First-principles data

intermetallic TaIrNi (#194) was studied in LAK, where its formation enthalpy equals -0.49 eV/atom.
intermetallic MgTiCuZn (#216) (at p = 5 GPa) was studied in DFT (r2SCAN), where its a equals 6.131 Å, its calculated density equals 5.797 g cm⁻³, its mean nearest-neighbour distance equals 2.655 Å, its distance from magnesium to the closest atom in its first coordination shell equals 2.655 Å, its largest Mg–ligand distance in the first coordination shell equals 2.655 Å and its volume change equals -4.347 %.
Al2Tl2OSe3 (P3m1) was studied in hybrid DFT (HSE06), where its effective mass of electrons equals 0.28 m_e.
the barium strontium calcium selenide BaSr₂CaSe₄ (#10) (-1% strain applied along the [100] axis) was studied in DFT (r2SCAN), where its volume per atom equals 31.1 Å³/atom.